| Formula | Case | Method | Remark | Result |
|---|---|---|---|---|
| F on Se's site in free-standing monolayer 1T-PtSe2 | - | HSE | such sites, shapes and spins missed their lab check | total spin magnetization for charge state +1 0.0 μ_B; d_NN(F–Pt), q = +1 2.30 Å; atomic charge of F by Bader partitioning, total charge +1 -0.68 e; total spin magnetization for charge state 0 1 μ_B; d_NN(F–Pt), q = 0 2.19 Å; atomic charge of F by Bader partitioning, total charge 0 -0.68 e |
| W-site Te in free-standing 2H-WTe2 single layer | - | HSE | the spin is unsure; may be a broken-symmetry spin state; such sites, shapes and spins missed their lab check | total spin magnetization for charge state 0 0.0 μ_B |
| freestanding 2H-MoS2 (monolayer, 4% biaxial tensile strain) with one adsorbed Ti atom | - | HSE | such sites, shapes and spins missed their lab check | total spin magnetization for charge state +2 2 μ_B; d_NN(Ti–S), q = +2 2.45 Å; elevation of the titanium atom above the sheet's outer plane of atoms with charge +2 1.52 Å; atomic charge of Ti by Bader partitioning, total charge +2 1.43 e; d_NN(Ti–S), q = +1 2.44 Å; elevation of the titanium atom above the sheet's outer plane of atoms with charge +1 1.47 Å |
| free-standing Janus WSSe ML (2H) containing Re at one W site | - | HSE | such sites, shapes and spins missed their lab check | total spin magnetization for charge state -1 0.0 μ_B; d_NN(Re–S), q = -1 2.33 Å; atomic charge of Re by Bader partitioning, total charge -1 0.80 e |
| free-standing 1T-ZrS2 monolayer with As at the S site | - | HSE | such sites, shapes and spins missed their lab check | total spin magnetization for charge state +2 1 μ_B; d_NN(As–S), q = +2 2.27 Å; atomic charge of As by Bader partitioning, total charge +2 0.01 e; total spin magnetization for charge state +1 0.0 μ_B; d_NN(As–S), q = +1 2.29 Å; atomic charge of As by Bader partitioning, total charge +1 -0.48 e |
| an adatom of Al on free-standing monolayer InSe | - | HSE | the same atoms are lower as another defect; a carrier spreads over the cell; such sites, shapes and spins missed their lab check | total spin magnetization for charge state 0 1 μ_B; d_NN(Al–Se), q = 0 2.91 Å; elevation of the aluminum atom above the sheet's outer plane of atoms with charge 0 1.84 Å; atomic charge of Al by Bader partitioning, total charge 0 0.77 e |
| N-decorated O vacancy near the interface of amorphous HfO2 on amorphous InGa3Zn2O8 | 0.1 Å into the amorphous HfO2 from interface 2 | HSE | one site in one model | total spin magnetization in charge state 0 1 μ_B; d_min of the N atom (bond to Zn, q = 0) 1.995 Å; IAO-based partial atomic charge on N at total charge 0 -0.85 e; largest local magnetic moment by Hirshfeld analysis, on N, charge state 0 0.75 μ_B |
| interstitial H near the interface in model 2 of a-SiO2 on a-InGaZnO4 | 0.4 Å into the amorphous SiO2 from interface 2, bonded to 1 O at charge +1, bonded to 1 Zn at charge -1 | HSE | one site in one model; the H stays a proton, with its electrons on the stack's own atoms | total spin magnetization in charge state 0 1 μ_B; d_min of the H atom (bond to O, q = 0) 0.990 Å; IAO-based partial atomic charge on H at total charge 0 0.30 e; largest local magnetic moment by Hirshfeld analysis, on Zn, charge state 0 0.49 μ_B |
| an O vacancy with added F near the interface of amorphous HfO2 on amorphous In2O3 | 0.6 Å into the amorphous In2O3 from interface 1 | HSE | one site in one model | total spin magnetization in charge state +1 0.00 μ_B; d_min of the F atom (bond to In, q = +1) 2.189 Å; IAO-based partial atomic charge on F at total charge +1 -0.50 e |
| V_O near the a-Al2O3/a-InGaZnO4 interface | 6.6 Å into the amorphous InGaZnO4 from interface 2, at a site bonded to 2 Ga + 1 In + 1 Zn | HSE | one site in one model | total spin magnetization in charge state 0 0.00 μ_B; shortest Zn-In distance across the vacancy in charge state 0 2.75 Å |
| V_O near the a-HfO2/a-In3GaZn2O8 interface | 6.4 Å into the amorphous In3GaZn2O8 from interface 1, at a site bonded to 1 Ga + 2 In + 1 Zn | HSE | one site in one model | total spin magnetization in charge state +1 1 μ_B; shortest Ga-In distance across the vacancy in charge state +1 3.25 Å; largest local magnetic moment by Hirshfeld analysis, on Ga, charge state +1 0.36 μ_B |
| O vacancy near the interface of orthorhombic Hf0.5Zr0.5O2(100) on amorphous SiO2 | 0.7 Å into the amorphous SiO2 from interface 2, at a site bonded to 1 Hf + 1 Si | HSE | one site in one model | total spin magnetization in charge state +1 1 μ_B; shortest Si-Hf distance across the vacancy in charge state +1 4.16 Å; largest local magnetic moment by Hirshfeld analysis, on Si, charge state +1 0.61 μ_B |